Computed values

| Compound | Symmetry | System | Functional | Remark | Defect formation energy [eV] | measured |
|---|---|---|---|---|---|---|
| orthorhombic LuCuO3 | Pnma, orthorhombic | neutral O-site vacancy, 8d (0.15, 0.55, 0.7), O-rich chemical potentials | DFT (r2SCAN) | - | 1.6 | - |
| B1 TaC | - | neutral Ta-site vacancy, Ta-rich limit | DFT (r2SCAN) | - | 3.2 | - |
| monoclinic Y3RuSi3 | C2/m, monoclinic | neutral Y-site vacancy, Wyckoff 4i, x = 0.1, y = 0, z = 0.92, yttrium-rich growth | DFT (r2SCAN) | - | 3.3 | - |
| hexagonal Zr5NiSb3 | P63/mcm, hexagonal | neutral Ni-site vacancy, Ni-rich limit | DFT (r2SCAN) | - | 0.8 | - |
| beta-In2S3 | - | neutral S-site vacancy, Wyckoff site 16h, x = 0, y = 0.01, z = 0.75, sulfur-rich growth | DFT (r2SCAN) | - | 2.1 | - |
| orthorhombic SrSbF5 | Pbcm, orthorhombic | neutral F-site vacancy, Wyck. 4d, frac. coords [0.08, 0.21, 0.25], F-rich regime | DFT (r2SCAN) | - | 5.1 | - |
| scheelite LuVO4 | - | neutral vanadium-site vacancy, V-rich limit | DFT (r2SCAN) | - | 13.4 | - |
| tetragonal BaSr3Ti4O12 | P4/mmm, tetragonal | neutral Ba-site vacancy, Ba-rich limit | DFT (r2SCAN) | - | 9.1 | - |
| cubic La3Au3Sb4 | I-43d, cubic | neutral Sb-site vacancy, Sb-rich limit | r2SCAN+rVV10 | ends as Au on Sb's site beside a vacancy of Au | 2.1 | - |
| rhombohedral Sb | - | neutral vacancy, Sb-rich limit | r2SCAN+rVV10 | - | 1.4 | Sb (rhombohedral, R-3m): vacancy formation energy 1.4 eV |
| Zr9Mo4Ni | P63/mmc | neutral Ni vacancy, Ni-rich | DFT (r2SCAN) | - | 1.5 | - |
| M-Nb2O5 | - | neutral Nb-site vacancy, Wyckoff 8i, x = 0.4, y = 0, z = 0, niobium-rich growth | DFT (r2SCAN) | - | 11.1 | - |